Simulation summary

DFT-r2SCAN run on Nb-Rh-Ga compound NbRhGa2 in #123 finished: elastic tensor component C11 = 291 GPa, elastic tensor component C12 = 114 GPa, elastic tensor component C13 = 148 GPa, elastic tensor component C33 = 236 GPa, elastic tensor component C44 = 106 GPa, elastic tensor component C66 = 46.4 GPa
DFT-r2SCAN run on Ti-V-Co compound Ti5VCo4 in #123 finished: logarithmic volume derivative of the magnetic moment = 2.78, K = 144 GPa
r2SCAN+rVV10 run on Sr8Sb5Te in I-4 finished: minimum strontium–antimony bond distance d_min = 3.31 Å, minimum strontium–tellurium bond distance d_min = 3.35 Å
r2SCAN shifted to the HSE06 gap run on GdYbS3 in Cmcm finished: RI (long-wavelength limit) = 2.94, optical permittivity ε_opt = 8.62, n(589 nm) = 1.81, optical anisotropy Δn in the long-wavelength limit = 0.183, optical birefringence at 589 nm = 0.877, direct absorption onset at α = 1 μm⁻¹ = 1.71 eV
DFT-r2SCAN run on Ca3InSn3 in C2/m finished: orbital-resolved DOS at E_F for Ca 3d (eV⁻¹ per Ca atom) = 0.35, orbital-resolved DOS at E_F for In 5s (eV⁻¹ per In atom) = 0.12, orbital-resolved DOS at E_F for In 5p (eV⁻¹ per In atom) = 0.28, orbital-resolved DOS at E_F for Sn 5s (eV⁻¹ per Sn atom) = 0.036, orbital-resolved DOS at E_F for Sn 5p (eV⁻¹ per Sn atom) = 0.32
r2SCAN+rVV10 run on barium palladium nitride (Ba8PdN2) in #12 finished: product of resistivity and electron mean free path along the least favourable axis = 133 ×10⁻¹⁶ Ω m², spin polarization of the current = 0.0 %
GW (G₀W₀@r2SCAN) run on Ag2ZnGeTe4 in #82 finished: QP renormalization factor Z_VBM = 0.74, QP weight at the CBM = 0.75
DFT-HSE06 run on indium antimonide (In3Sb) in #194 finished: computed band-gap energy (incl. SOC) = 0.00 eV
r2SCAN+rVV10 shifted to the HSE06 gap run on RbK2PaS4 in P2/m finished: RI (long-wavelength limit) = 2.07, optical permittivity ε_opt = 4.27, n(589 nm) = 2.17, optical anisotropy Δn in the long-wavelength limit = 0.199, optical birefringence at 589 nm = 0.241, Abbe number = 12
r2SCAN+rVV10 run on radium lead bromide (RaPb2Br6) in #162 finished: convex hull distance ΔE_hull = 79 meV atom⁻¹, cohesion energy = 3.32 eV/atom, volumetric mass density = 5.16 g/cm³, formation energy E_f calculated with spin–orbit coupling (SOC) = -1.395 eV/atom
DFT-r2SCAN run on La2Ni2Sn3 in Cmcm finished: density of states at the Fermi energy = 0.47 per eV per atom
DFT-r2SCAN run on barium platinate in #12 finished: bulk elastic modulus = 84 GPa
r2SCAN+rVV10 run on barium gold bismuth arsenide (Ba2Au2BiAs) in #187 finished: average QTAIM charge of Ba = 1.36 e, average QTAIM charge of Au = -0.73 e, average QTAIM charge of Bi = -0.46 e, average QTAIM charge of As = -0.81 e
r2SCAN+rVV10 run on potassium lithium neptunium chloride (KLiNpCl5) in #15 finished: electron DOS mass m_de = 20 m0, conduction band effective density of states N_c at 300 K = 2.3e+21 per cm³, ΔE to next CB (same spin) = 0.00 eV, ΔE from CBM to opposite-spin CBM = 0.77 eV, effective mass of holes = 10 m0, m_h* (DOS) = 6.5 m0
r2SCAN shifted to the HSE06 gap run on Gd5O4(TeO3)2Cl3 in #12 finished: direct absorption onset at α = 1 μm⁻¹ = 5.00 eV, computed onset energy in excess of the band gap E_g = 0.17 eV, direct absorption onset at α = 10 μm⁻¹ = 5.49 eV, direct absorption coefficient at 589 nm = 0.00 per μm, ideal PCE at 0.5 μm absorber thickness (direct transitions only) = 0.0 %
DFT-r2SCAN run on Ni-Cu compound NiCu in #141 finished: magnetisation μ_0M = 0.26 T, P(E_F) = -69 %